Computed values

## CuKSe2 (#127)
r²SCAN results
ρ: 4.16 g/cm³
energy relative to competing phases: 30 meV per atom
cohesion energy: 3.13 eV/atom

## Ba2KPCl2 (#164)
r2SCAN+rVV10 results
ρ: 3.44 g/cm³
energy relative to competing phases: 4 meV per atom
cohesion energy: 4.01 eV/atom

## Bi3Ni (#62)
r²SCAN results
ρ: 10.31 g/cm³
energy relative to competing phases: 26 meV per atom
cohesion energy: 2.85 eV/atom
density of states at the Fermi level: 0.58 per eV per atom
lab value: density 10.9 g/cm³ (single crystal, X-ray density, X-ray diffraction)

## Ti3VO6 (R3)
r²SCAN results
ρ: 4.68 g/cm³
energy relative to competing phases: 1 meV per atom
cohesion energy: 6.65 eV/atom
density of states at the Fermi level: 0.19 per eV per atom